First-principles data

Pa2OsAs (protactinium osmium arsenide) (R-3m) by PBEsol, Reuss's bound at 300 K => PBEsol-calculated K_Reuss at 300 K 128 GPa